DFT results

## wurtzite aluminum nitride (P6_3mc, hexagonal), complex formed by a Hf-on-Al substitution and a Si-on-Al substitution, global-minimum configuration found for each charge state
DD-r2SCAN results
remark: not checked against measurements
V_rel (q = 0): 7.8 Å³
formation energy sensitivity to equibiaxial tensile strain in the (001) plane for the defect with charge 0, ∂E_form/∂ε: -146 meV/%
dE_f/dε for uniaxial stress ∥ [100] (ε > 0 in tension, q = 0, min. over orientations): -79 meV/%
strain sensitivity of the defect formation energy under [100] uniaxial tensile stress, signed maximum over orientations (q = 0): -19 meV/%

## monoclinic hafnium oxide, complex formed by a Ba-on-Hf substitution and H in an interstitial position, global-minimum configuration found for each charge state
DD-r2SCAN results
remark: not checked against measurements
relaxation volume in charge state -1 with the Fermi level at the valence band maximum: 19.6 Å³
relaxation volume in charge state -1 with the Fermi level at the conduction band minimum: 18.3 Å³
strain derivative of the defect formation energy, dE_f/dε, for biaxial tension in the (001) plane, q = -1, E_F at the VBM: -456 meV/%
strain coefficient of the formation energy for uniaxial stress along [100], tension positive, charge state q = -1, E_F = VBM: -172 meV/%

## corundum (alumina), complex formed by a C-on-O substitution and a Ge-on-Al substitution, global-minimum configuration found for each charge state
DFT-HSE06 results
remark: not checked against measurements
V_rel (q = 0): 6.9 Å³

## Ta (Im-3m), Ar migration by the interstitial mechanism, at the highest saddle for diffusion in three dimensions, Ar next to 4 Ta
DFT-r2SCAN results
remark: rough, from a coarse k-mesh
relaxation volume: 23.4 Å³

## calcium fluoride (Fm-3m, cubic), Ar in an interstitial position, most stable configuration on the diffusion path
DFT-HSE06 results
remark: not checked against measurements
V_rel (q = 0): 22.5 Å³

## monoclinic zirconia, complex formed by a Sc-on-Zr substitution and a Sc-on-Zr substitution, global-minimum configuration found for each charge state
DD-r2SCAN results
remark: not checked against measurements
V_rel (q = 0): -0.8 Å³
formation energy sensitivity to equibiaxial tensile strain in the (001) plane for the defect with charge 0, ∂E_form/∂ε: 4 meV/%
dE_f/dε (uniaxial stress ∥ [100], tensile ε > 0, q = 0): -22 meV/%

## β-gallium oxide, complex formed by a Li-on-Ga substitution and a Zr-on-Ga substitution, global-minimum configuration found for each charge state
DFT-r2SCAN results
remark: not checked against measurements
relaxation volume in charge state -1 with the Fermi level at the valence band maximum: 10.9 Å³
relaxation volume in charge state -1 with the Fermi level at the conduction band minimum: 3.7 Å³
strain derivative of the defect formation energy, dE_f/dε, for biaxial tension in the (001) plane, q = -1, E_F at the VBM: -151 meV/%
strain coefficient of the formation energy for uniaxial stress along [100], tension positive, charge state q = -1, E_F = VBM: -44 meV/%

## diamond cubic Si (Fd-3m), S on Si's site next to interstitial Ni, in its lowest form at each charge
DD-r2SCAN results
relaxation volume in charge state +1 with the Fermi level at the valence band maximum: 6.0 Å³
relaxation volume in charge state +1 with the Fermi level at the conduction band minimum: 3.3 Å³
(dE_f/dε_∥)_min over orientations, (001) biaxial strain, tension positive, q = +1, E_F = E_VBM: -79 meV/%
maximum dE_f/dε over defect orientations for biaxial tensile strain in the (001) plane, q = +1, E_F at the VBM: -2 meV/%
strain derivative of the defect formation energy for uniaxial stress along [110] (tensile strain positive), charge state +1, E_F at the VBM, minimum over defect orientations: -82 meV/%
strain coefficient of the formation energy (tension positive) for uniaxial loading along [110] with free lateral relaxation, most positive over orientations, charge +1, Fermi level at E_V: 10 meV/%

## β-silicon nitride, complex formed by an Al-on-Si substitution and antisite Si on the N sublattice, global-minimum configuration found for each charge state
DFT-r2SCAN results
remark: the pair may not be bound; not checked against measurements
relaxation volume in charge state -2 with the Fermi level at the valence band maximum: 15.3 Å³
relaxation volume in charge state -2 with the Fermi level at the conduction band minimum: 10.6 Å³
strain derivative of the defect formation energy, dE_f/dε, for biaxial tension in the (001) plane, q = -2, E_F at the VBM: -248 meV/%
strain derivative of the defect formation energy for uniaxial stress along [100] (tensile strain positive), charge state -2, E_F at the VBM, minimum over defect orientations: -170 meV/%
strain coefficient of the formation energy (tension positive) for uniaxial loading along [100] with free lateral relaxation, most positive over orientations, charge -2, Fermi level at E_V: 31 meV/%

## sinoite (disilicon dinitride oxide), Ag in an interstitial position, most stable configuration on the diffusion path
DFT-r2SCAN results
remark: not checked against measurements
V_rel (q = 0): 11.0 Å³

## wurtzite GaN (P63mc), B on Ga's site next to Be on Ga's site, in its lowest form at each charge
DFT-HSE06 results
remark: not checked against measurements
V_rel (q = 0): -16.1 Å³
formation energy sensitivity to equibiaxial tensile strain in the (001) plane for the defect with charge 0, ∂E_form/∂ε: 382 meV/%
dE_f/dε for uniaxial stress ∥ [100] (ε > 0 in tension, q = 0, min. over orientations): 128 meV/%
strain sensitivity of the defect formation energy under [100] uniaxial tensile stress, signed maximum over orientations (q = 0): 134 meV/%

## 4H-silicon carbide, complex formed by an Al-on-Si substitution and a Sc-on-Si substitution, global-minimum configuration found for each charge state
DFT-r2SCAN results
remark: the pair may not be bound; not checked against measurements
relaxation volume in charge state -2 with the Fermi level at the valence band maximum: 13.7 Å³
relaxation volume in charge state -2 with the Fermi level at the conduction band minimum: 13.0 Å³
strain derivative of the defect formation energy, dE_f/dε, for biaxial tension in the (001) plane, q = -2, E_F at the VBM: -345 meV/%
strain derivative of the defect formation energy for uniaxial stress along [100] (tensile strain positive), charge state -2, E_F at the VBM, minimum over defect orientations: -139 meV/%
strain coefficient of the formation energy (tension positive) for uniaxial loading along [100] with free lateral relaxation, most positive over orientations, charge -2, Fermi level at E_V: -137 meV/%

## titanium disilicide (Cmcm, orthorhombic), complex formed by N in an interstitial position and the Si vacancy, 4c-site Si vacancy, first neighbor Si at 2.38 Å
DFT-r2SCAN results
defect relaxation volume (216-site supercell): 4.3 Å³
d_min(defect–Si): 1.82 Å
separation between the N defect and the vacancy center: 1.94 Å
Bader charge on the N point-defect atom: -2.05 e

## Al3Ni2 (P-3m1, trigonal), He at a vacancy trap on the Al sublattice, lowest-energy Al site, He coordinated by 5 Ni and 3 Al
DFT-r2SCAN results
remark: rough, from a coarse k-mesh
relaxation volume: 2.1 Å³

## titanium (P6_3/mmc, hexagonal), S in an interstitial position, ground-state configuration, S adjacent to 6 Ti
DFT-r2SCAN results
remark: rough, from a coarse k-mesh
relaxation volume: 19.6 Å³

## quartz (silica) (P3_221, trigonal), complex formed by an Al-on-Si substitution and H in an interstitial position, global-minimum configuration found for each charge state
DFT-HSE06 results
remark: not checked against measurements
relaxation volume in charge state +1 with the Fermi level at the valence band maximum: 13.2 Å³
relaxation volume in charge state +1 with the Fermi level at the conduction band minimum: 30.0 Å³